Calculated properties

Crystal  Case  Theory  Remark  Activation barrier from the separately adsorbed reactants [eV]
Langmuir–Hinshelwood step Si2H6* + F* → SiH3SiH2* + HF* on the (0001) surface of Ru precovered with 11.8 F per nm²  lateral cell area: 1.02 nm²  r²SCAN+rVV10//rev-vdW-DF2  the same calculation in rev-vdW-DF2 missed its lab check on clean surfaces' barriers; it may split as it lands; only an estimate, as no saddle converged  0.16
c-[C(O)CHCH2CHCHCHCHCH]* + O* → c-[C(O)CCH2CHCHCHCHCH]* + OH* on Rh(100)  -  r²SCAN+rVV10//rev-vdW-DF2  the same calculation in rev-vdW-DF2 missed its lab check  1.09
the reaction cyclo[C(CHO)CHCHCHCH]* + O* → cyclo[C(CO)CHCHCHCH]* + OH* on Ir(100)  -  RPBE//rev-vdW-DF2  -  0.79
the reaction ZrBr4* + SiI3* → ZrBr3* + SiBrI3* on Si-terminated ZrSi2(021) (axes c < a < b)  -  optB88-vdW//rev-vdW-DF2  the same calculation in rev-vdW-DF2 missed its lab check; only an estimate, as no saddle converged; the top lies below the separated reactants or products  0.26
reaction ZrCp2Cl2* + AlCl3* → ZrCp2Cl* + AlCl4* on Al-terminated D023-ZrAl3(110)  -  RPBE//rev-vdW-DF2  a lower minimum lies just before the saddle; only an estimate, as no saddle converged; further bonds break past the saddle  0.76